First-principles data

| formula | system | functional | remark | IR band intensity per simulation cell (electric field along the surface normal) [km/mol] |
|---|---|---|---|---|
| β-Si3N4(0001) (NH2: 6.0 nm⁻², NH: 6.0 nm⁻²) | band of the Si-N stretch of NH2 bonded to Si (mixed with the bend of NH bonded to two Si; motion of the slab's own bonds; 2 modes per cell) at the reacting site after the step N-HfCl3* + NH3 → N-HfCl2(NH2)* + HCl (earlier: HfCl4 binds at N-H and loses Cl as HCl), cell covering 1.5 square nanometres | DFT (PBEsol) | not checked against measurements; the product may have lower forms | 1.5 |
| (101) surface of α-cristobalite SiO2 with 4.9 Q³ silanols/nm² | band of the symmetric Si-C stretch of CH3 bonded to Si (mixed with the symmetric Si-O stretch of O bonded to two Si; one mode per cell) at the reacting site before the step O-SiMe3* + BCl3 → O-BCl2* + SiMe3Cl (earlier: SiMe3(NMe2) binds at O-H and loses NMe2 as HNMe2), cell covering 1.6 square nanometres | r2SCAN+rVV10 | not checked against measurements; less sure, as it couples to atoms that were held | 5.8 |
| Si(001)-2×1 with adsorbed H on all spectator sites | band of the scissor of GeH2 bonded to two Ge (one mode per cell) at the reacting site after the step Ge2H6(g) → Ge2H5* + H* (at the two atoms of one dimer (bare Ge and bare Ge)), cell covering 2.4 square nanometres | r2SCAN+rVV10 | not checked against measurements; the product may have lower forms | 27 |